Simulation summary

| Formula | Symmetry | Case | Functional | Remark | Result |
|---|---|---|---|---|---|
| Re | P63/mmc | dissolved Cr | optB86b-vdW on r2SCAN geometries | the same calculation in r2SCAN missed its lab check on differences between solutes | equilibrium activation energy of diffusion by vacancies, from its most stable site 4.72 eV |
| one Hf atom on free-standing monolayer 1H-MoSe2 with a vacancy of one Mo and all its six Se neighbours | - | where it lands | r2SCAN+rVV10 | this method missed its lab check | distance from the sheet's mid-plane 0.79 Å |
| amorphous silicon oxycarbide with 9% C and no H (modelled as Si42C10O64) | - | reaction Si-O + H2S → Si-SH + H-O of one molecule with one Si-O bond, at one 1.63 Å bond picked as typical, with the attacked Si bonded to 4 O, and the leaving O to 2 Si at an angle of 134° to the bond, before the molecule comes | r2SCAN+rVV10 | the glass is a bond-switching model | Bader charge of the attacked Si 3.26 e; Bader charge of the leaving O -1.63 e |
| C interstitial at the coincidence-site-lattice interface between IrAl(110) and Ta-terminated TaN(0001) with the WC structure | - | interfacial solute density of one atom per 1.14 nm², 9:16 surface cells in coincidence at 5.9°, TaN side strained by -0.4% and -4.2% | RPBE | the same calculation in r2SCAN missed its lab check; an idealized interface, with no sites tried inside the TaN; the conductor would break within itself first | Rice-Wang change in the work of separation per solute atom (negative if embrittling) (solute on the IrAl fracture surface) 0.56 eV |
| YAG (Y₃Al₅O₁₂) | No. 230 | cerium dopant on an aluminum site (Ce(Al)), at the 16a Wyckoff position with 6 O nearest neighbours, average distance 1.92 Å | DD-RSH-CAM | not checked against measurements | emission width at 300 K (hole capture at charge 0) 0.81 eV |
| bare Rh(111) substrate | - | ordered monolayer of the carboxylic acid C12H22O2 (R-COOH → RCOO* + ½ H2, R = undec-10-enyl), grafting density 4.02 molecules/nm², 1 per simulation cell | r2SCAN+rVV10 on rev-vdW-DF2 geometries | not checked against measurements | reaction energy per molecule (from the uncoated surface and the gas, negative if favourable) -1.86 eV; work function of the uncoated surface 5.24 eV |
| ordered Hf₀.₅Zr₀.₅O₂ | No. 7 | gallium dopant on a hafnium site neighboring a gallium dopant on a hafnium site (Ga(Hf)–Ga(Hf)), polar orthorhombic phase, Hf and Zr in alternate (001) planes, charge -1, spin 1/2, about C1 symmetry, nucleus: O with 1 Hf at 2.04 Å, 1 Ga at 2.16 Å, 1 Zr at 2.16 Å and 1 O at 2.27 Å, 2.27 Å from the atom with the most spin | PBEsol on HSE06 geometries | this charge is never the stable one | isotropic ¹⁷O hyperfine coupling a -48.4 MHz; axial ¹⁷O hyperfine coupling b (A∥ = a + 2b) -46.7 MHz; quadrupole coupling eQVzz/h of ¹⁷O -3.98 MHz; net spin on the atom (in its Voronoi cell) 0.298 electrons |
| p(2×2) asymmetric-dimer reconstruction of clean Si(100) | - | C atom (bonded to 3 H and Pt; C-Pt 2.12 Å; one of 2 alike) of intact adsorbed Pt(MeCp)Me3, θ = 0.85 nm⁻² | r2SCAN ΔSCF on r2SCAN+rVV10 geometries | not checked against measurements; partly dissociated, with a bond stretched by over 18%; at best metastable, as a reacted form is lower | core-level C 1s binding-energy shift (relative to C bonded to 3 H and Pt in gaseous Pt(MeCp)Me3) -1.20 eV; initial-state part of the C 1s shift (relative to C bonded to 3 H and Pt in gaseous Pt(MeCp)Me3) 0.35 eV; final-state (screening) part of the C 1s shift (relative to C bonded to 3 H and Pt in gaseous Pt(MeCp)Me3) -1.55 eV |
| β-ZrF4(100) | - | ligand transfer F* + SOCl2 → Cl* + SOFCl, which hands Cl to a top Zr atom (originally bonded to 6 F), 1.54 nm² cell | HSE06-D3(BJ)//r2SCAN+rVV10 | r2SCAN+rVV10 missed its lab check on barriers; a higher saddle may lie on the way; a lower path may exist | activation barrier (from the adsorbed state) 1.35 eV; transition-state energy (relative to the separated reactants) 0.32 eV; reverse barrier (from the adsorbed products) 0.45 eV; overall barrier (largest rise from any state to a later one, desorption included) 1.35 eV |
| cubic ordered In₀.₂₅Al₀.₇₅P | No. 215 | ruthenium dopant on an indium site (Ru(In)), alloy with ordered site occupancies | HSE | less sure for a partly filled d or f shell; a charge may not be stable; the host's gap may be too narrow | transition level above valence band (-1/-2) 2.17 eV; transition level below conduction band (-1/-2) 0.23 eV |
| rhombohedral LaAlO₃ | - | nitrogen interstitial defect (Nᵢ), chemical potentials referenced to the elemental phases | r2SCAN with HSE06 band edges | a lower state may be missing; not checked against measurements | formation energy with Fermi level in mid gap 5.84 eV; most stable charge with Fermi level in mid gap -1 e |
| amorphous In-Ga-Zn oxide (In:Ga:Zn = 2:1:1) | - | O atom (neighbours Zn at 1.89 Å (which has 3 O), Zn at 1.99 Å (4 O), In at 2.16 Å (4 O), In at 2.28 Å (6 O); 2.69 Å from the defect) at an O vacancy (charge 0; the missing O was bonded to 2 In and 2 Zn; nearest metals Zn at 1.6 Å, In at 1.9 Å, In at 2.2 Å, Zn at 2.4 Å and In at 3.5 Å), 1 eV broadening, energy scale calibrated to ZnO's measured peak | r2SCAN with a full core hole | not checked against measurements; a learned potential made the glass | peak cross-section of the O K-edge absorption (1st of 2 peaks) 0.98 Mb; peak cross-section of the O K-edge absorption (2nd of 2 peaks) 0.81 Mb |
| OH adsorbed on GaN(0001), with three Cl for every four top Ga atoms | - | coverage 0.95 per nm², reacted: its O on 2 Ga, Cl came loose from the slab, and in the surface 3 Ga-Cl bonds opened | HSE06-D3//r2SCAN+rVV10 | not checked against measurements; the slab has an unscreened polarization field; other products may be lower | reactive adsorption energy from the gas (negative if exothermic) -1.51 eV |
| bcc-W Σ11[1-10](113) STGB with B impurities | - | interstitial impurity, 3.0 impurity atoms per nm² | r²SCAN | - | shortest B-W distance 2.24 Å; Bader charge of the B solute -1.28 e; expansion normal to the boundary, relative to the clean one 0.04 Å |
| β-Si₃N₄(0001) slab capped with 6.0 OH/nm² and 6.0 NH/nm² | - | etch step (*N)2(*NH)SiF + HF(g) → (*N)(*NH)SiF2 + *NH (HF breaking the Si-N back bond (to *N)), A_cell = 1.50 nm² | HSE06-D3(BJ)//r2SCAN+rVV10 | not checked against measurements; the surface is metastable, as it has a lower form | adsorption energy before reaction (negative if bound) -0.56 eV |
| OH/H-terminated Si₀.₅Ge₀.₅(100) (OH on Si and H on Ge in each dimer, alternating sides of the row) | - | etch step (*Ge)(*GeH)(*Si)Si(OH) + HF(g) → (*Ge)(*Si)SiF(OH) + *GeH2 (HF breaking the Si-Ge dimer bond), attack on the 2.46 Å bond of Si, initial distances to O, Si, Ge and Ge of 1.66, 2.36, 2.40 and 2.46 Å respectively, 1.22 nm² slab cell | transition-state theory on rev-vdW-DF2//r2SCAN+rVV10 | r2SCAN+rVV10 missed its lab check on barriers; one random arrangement of the alloy | log10 of the rate constant of crossing the barrier in s⁻¹ (from the adsorbed state, 25 °C) -12.1; log10 of the rate constant of crossing the barrier in s⁻¹ (from the adsorbed state, 250 °C) -1.4; log10 of the rate constant of crossing the barrier in s⁻¹ (from the adsorbed state, 600 °C) 4.3 |
| hydroxylated monoclinic ZrO2(-111), with 2.3 terminal OH, 2.3 bridging OH and 2.3 H2O per nm² | - | surface Zr atom (bonded to 6 O, and to N of the adsorbate; 1.9 Å below the adsorbate-free surface's top heavy atom) beside the adsorbed product of the step O-H* + Hf(NEtMe)4 → O-Hf(NEtMe)3* + HNEtMe, coverage 0.75 per nm² | r2SCAN ΔSCF on r2SCAN+rVV10 geometries | its lab check passed, but had no case like this; its calibration, in a metal, may not carry over; the product may have lower forms; less sure for a transition metal in a compound | core-level Zr 3d5/2 binding energy (from the vacuum level of the adsorbate-free surface, calibrated to one measured line) 186.20 eV |
| amorphous In-Ga-Zn-O (In:Ga:Zn = 2:3:1) | - | In atom (with a share of the trapped electrons; neighbours O at 2.10, 2.10, 2.29, 2.42 and 2.51 Å; nearest metal In at 2.88 Å; 3.04 Å from the defect) at interstitial H (charge -1; as a hydroxyl; nearest metals Ga at 2.5 Å, In at 2.6 Å, In at 2.7 Å, In at 3.0 Å and In at 3.2 Å) | HSE06 ΔSCF on r2SCAN geometries | not checked against measurements; a learned potential made the glass; it may ionize in a larger cell; metals trap two of the electrons, and in HSE06 such forms are almost never as stable as charge +1; without the cell's charged background, about 0.2 eV higher per unit of positive charge | core-level In 3d binding-energy shift (relative to its element's mean in the defect-free film) -0.67 eV |
| substitutional N at the C site near the interface between SiO₂ and the polar faces of 4H-SiC | - | interface 1: SiO₂ on Si-face 4H-SiC(0001), depth in SiC: 6.4 Å, nearest neighbors of site: 4 Si | r²SCAN | one site in one model; shallow levels aren't counted | stable charge across the gap of 4H-SiC 1 e |
| the reactant complex of the gas-phase reaction Mo((CH3)3CN)2(N(CH3)2)2 + SiH3OH → Mo((CH3)3CNH)((CH3)3CN)(N(CH3)2)2(OSiH3) | - | singlet; second reactant: a molecular model of a lone silanol, in its smallest model; surface modeled: silica | ωB97X-D3(BJ) | - | entropy at 298 K and 1 bar relative to the separated reactants -173.4 J/(mol K); total Hirshfeld charge on the first reactant's atoms 0.12 e |
| hydroxylated wurtzite ZnO(0001), with 5.6 bridging OH per nm² | - | ordered monolayer of the aminosilane C8H21NSi (O-H* + R-SiMe2(NMe2) → O-SiMe2R* + HNMe2, R = butyl) | BEEF-vdW on rev-vdW-DF2 geometries | not checked against measurements; the polar slab has an unscreened field; a small difference, which magnifies errors | reaction energy per added molecule (on going from 2.22 to 2.77 per nm², negative if favourable) -1.3 eV |
| InAlP2 (P-4m2) with Cd on 12.5% of the Al sites (1.4×10²¹ cm⁻³) | - | ordered alloy, periodic array of neutral dopants, at the undoped r2SCAN lattice, no spin-orbit coupling | TASK on r2SCAN geometries | not checked against measurements; the band is ill-defined at some k-points | spectral weight kept by the unfolded band (at the Fermi surface) 66 %; share of the band on Cd (at the Fermi surface) 6.0 %; share of the band on the replaced atom before doping (at the Fermi surface) 0.7 % |
| α-cristobalite SiO₂(101) surface with 4.9 single silanol groups per nm² | - | C atom (in C4H10BO2; bonded to 2 H, O and C; one of 2 alike) of the adsorbed product of the step O-H* + B(OEt)3 → O-B(OEt)2* + EtOH, θ = 0.61 nm⁻² | PBEsol ΔSCF on r2SCAN+rVV10 geometries | its lab check passed, but had no case like this; the product may have lower forms | core-level C 1s binding energy (from the vacuum level of the adsorbate-free surface, calibrated to one measured line) 291.87 eV |
| atomic H adsorbed on Al-terminated γ-TiAl(110) precovered with 19.0 Ti per nm² | - | 1.37 nm² cell | rev-vdW-DF2 | the surface itself rearranges; the layer rearranges into a lower form than its reference | shortest bond from adsorbate H to surface Ti 1.97 Å |
| a-GaZnO (Ga:Zn = 1:1) | - | O atom (neighbours Ga at 1.83 Å (which has 4 O), Ga at 1.86 Å (4 O), Zn at 1.94 Å (4 O)), quenched sample no. 4, free of defects, convolved with a 1 eV broadening function, energies calibrated on the observed peak of ZnO | LAK with a full core hole on r2SCAN geometries | such values missed their lab check; a learned potential made the glass | onset of the O K-edge absorption (where the cross-section reaches 0.25 Mb) 532.61 eV; centroid of the O K-edge absorption (over 528 to 548 eV) 538.71 eV; peak energy of the O K-edge absorption (1st of 3 peaks) 535.7 eV; peak energy of the O K-edge absorption (2nd of 3 peaks) 537.4 eV; peak energy of the O K-edge absorption (3rd of 3 peaks) 543.8 eV |
| orthorhombic PdSi | No. 62 | suspended (010)-oriented film, 0.69 nm in thickness,, 4-atomic-layer film with current flowing along [100] at 300 K | PBEsol + non-self-consistent spin-orbit coupling on rescaled r2SCAN geometries | not checked against measurements | ballistic conductance per width (Fermi level shifted by -0.2 eV) 4.45 G₀/nm; ballistic conductance per width (Fermi level shifted by -0.1 eV) 5.07 G₀/nm; ballistic conductance per width (Fermi level shifted by +0.1 eV) 4.89 G₀/nm; ballistic conductance per width (Fermi level shifted by +0.2 eV) 4.69 G₀/nm |
| substitutional Ir at the Zr site 4.6 Å below the Si-terminated ZrSi₂(021) surface | - | axes labelled so that c < a < b | rev-vdW-DF2 | this method missed its lab check on pure metals | substitution energy (Ir taken from solid Ir, Zr returned to solid Zr) 2.84 eV |
| amorphous In-Ga-Zn-O (In:Ga:Zn = 1:1:4) | - | O atom (bonded to 1 Ga and 3 Zn at 1.85 to 2.08 Å), pristine, quenched model 6 | LAK on r2SCAN geometries | such values missed their lab check; a learned potential made the glass | quadrupole coupling C_Q of ¹⁷O 2.78 MHz |
| zinc-blende ZnSe | F-43m | Al on Zn's site next to a vacancy of Zn, charge -1 | r²SCAN | such values missed their lab check, which had only other elements | initial-state Se 3d binding-energy shift from the perfect crystal (one atom 1.3 Å from the defect's centre) -0.65 eV; initial-state Se 3d binding-energy shift from the perfect crystal (mean over 2 atoms 3.0 Å from the defect's centre) -1.06 eV; initial-state Se 3d binding-energy shift from the perfect crystal (mean over 2 atoms 3.1 Å from the defect's centre) -0.01 eV; initial-state Zn 2p binding-energy shift from the perfect crystal (mean over 2 atoms 3.4 Å from the defect's centre) -0.35 eV; initial-state Zn 2p binding-energy shift from the perfect crystal (mean over 2 atoms 3.5 Å from the defect's centre) -0.41 eV; initial-state Se 3d binding-energy shift from the perfect crystal (one atom 4.1 Å from the defect's centre) -1.12 eV |
| clean (0001) surface of ruthenium | - | one impact of a neutral 25 eV O atom, 0° off normal, aimed 0.1 Å from the uppermost Ru, initial line of flight 0.10 Å from top Ru and 1.48 Å from Ru at depth 2.0 Å, T_sub = 0 K, depth w.r.t. the uppermost host atom (+ below, − above) | r2SCAN molecular dynamics | the pseudopotentials make the closest collision's repulsion too high; one trajectory, not a mean | distance from the projectile to its nearest atom (at 0.5 fs) 3.06 Å; distance from the projectile to its nearest atom (at 4.1 fs) 2.43 Å; distance from the projectile to its nearest atom (at 7.6 fs) 1.79 Å; distance from the projectile to its nearest atom (at 11.9 fs) 1.12 Å; distance from the projectile to its nearest atom (at 12.5 fs) 1.10 Å; distance from the projectile to its nearest atom (at 17.8 fs) 1.89 Å |
| gas-phase dissociative electron attachment e⁻ + NbF5(NHMe2) → NbF4(NHMe2) + F⁻ | - | - | ωB97M-V//ωB97X-D3(BJ) | not checked against measurements | thermochemical threshold energy at 0 K 2.03 eV |
| gaseous BF3(PMe3) | - | name: trifluoro(trimethylphosphine)boron | binary-encounter-Bethe (BEB) theory on G0W0 levels//ωB97X-D3(BJ) | not checked against measurements | total electron-impact ionization cross section at 12 eV 0.128 Å²; total electron-impact ionization cross section at 15 eV 0.769 Å²; total electron-impact ionization cross section at 20 eV 4.02 Å²; total electron-impact ionization cross section at 30 eV 9.74 Å²; total electron-impact ionization cross section at 50 eV 15.1 Å²; total electron-impact ionization cross section at 70 eV 16.8 Å² |